Ga2AlPAs2 [P3m1] was studied in DFT-PBEsol, where its lattice constant a equals 3.958 Å and its lattice constant c equals 9.692 Å. Within DFT-r2SCAN, NiFeSb [R3m] is found to have a lattice constant a of 4.084 Å and a lattice constant c of 10.27 Å. Ge2Sb2Te5 [Cm] was studied in DFT-PBE, where its lattice constant a equals 13.67 Å, its lattice constant b equals 6.119 Å and its lattice constant c equals 9.647 Å. A Te atom occupying an As lattice site (Te_As) (site 3 of 3) in In3Ga2P2As3 [R3m] (11.1% Te substitution) was studied in DFT-PBEsol, where its lattice constant a equals 4.160 Å, its lattice constant c equals 51.19 Å, its mean distance from the doped site to its 4 nearest neighbours equals 2.799 Å and its change in volume per atom equals 2.485 %. LiMg2Mn3O8 [R3m] was studied in DFT-PBEsol, where its lattice constant a equals 5.728 Å, its lattice constant c equals 14.51 Å, its density equals 4.210 g/cm³, its mean distance to the nearest neighbour equals 1.920 Å and its mean distance from Mg to its 4 nearest neighbours equals 1.993 Å. Within DFT-PBEsol, a (101)-cut slab of BaMn2P2 (~7 Å thick) is found to have a lattice constant a of 3.764 Å, a lattice constant b of 13.19 Å, a mean distance to the nearest neighbour of 2.417 Å and a height between the outermost atoms of 6.041 Å. SnPbGe2 [R3m] was studied in DFT-PBE, where its lattice constant a equals 4.466 Å, its lattice constant c equals 21.88 Å, its density equals 6.210 g/cm³, its mean distance to the nearest neighbour equals 2.713 Å and its shortest distance between two atoms equals 2.691 Å. In substituting for Pb in PbSi2N4 [I-42d] (1 in 4) was studied in DFT-PBE, where its lattice constant a equals 6.895 Å, its lattice constant c equals 7.053 Å, its mean distance from the doped site to its 4 nearest neighbours equals 2.122 Å and its change in volume per atom equals -0.591 %.